Q: What does DFT (PBEsol) give for a nitrogen-on-sulfur substitution in B1 ScS (1 out of 16)?
A: The average DOS within approximately ±0.4 eV of the Fermi level is 0.494 states/eV per atom.

Q: What does DFT (PBE) give for hexagonal diamond Sn (remark: doubtful)?
A: The average DOS within approximately ±0.2 eV of the Fermi level is 0.044 states/eV per atom.

Q: What does PBE+D3(BJ) give for MgI2O6 [P3] (remark: doubtful)?
A: The calculated VBM–CBM gap is 2.84 eV.

Q: What does DFT (PBEsol) give for a (0001) thin film of Ti₃Hf (thickness ≈ 9 Å, Al substituted for the outermost Hf)?
A: The magnetic moment per atom is 0.21 μB/atom.